## TiN(111), with a full layer of F in the places of the next N, reaction F* + MoO2Cl2 → MoO2FCl2* (bound by one of its O in the place of that F), 0.93 nm² cell, gas at 10 Pa
transition-state theory on rev-vdW-DF2//r2SCAN+rVV10 results
remark: this method missed its lab check on sticking probabilities; a higher saddle may lie on the way; other bonds change too; the saddle may be that of another motion
log10 of the reverse rate constant in s⁻¹ (250 °C): 3.5

## clean (110) facet of Mo, reaction Ru(tmm)(CO)3 → Ru(tmm)(CO)3* (between the inhibitors; Ru(tmm)(CO)3 = tricarbonyl(trimethylenemethane)ruthenium) at a full inhibitor layer of (dimethylamino)trimethylsilane (bound by SiMe3(NMe2) → SiC5H14N* + ½ H2; 2.0 per nm²), 1.54 nm² surface unit cell, gas-phase pressure of 10 Pa
transition-state theory on r2SCAN+rVV10 results
remark: not checked against measurements; from a constrained structure, not a true saddle; the inhibitors move aside, over an unknown barrier; the top may be a constrained point on the way into the layer; with estimated vibrations
log10 of the reverse rate constant in s⁻¹ (250 °C): -35.1
log10 of the reaction probability per collision (250 °C): -7.0